With ωB97X-D3(BJ), we obtain for gaseous CCl4 (name: carbon tetrachloride) a zero point energy (ZPE) of 0.273 eV, a lowest harmonic wavenumber ν̃_min of 223 1/cm and a highest harmonic vibrational frequency of 835 1/cm.